Calculated properties

## Ti$_3$VN$_4$ in P6$_3$/mmc, no spin
r²SCAN results
E$_f$: -1.7 eV/atom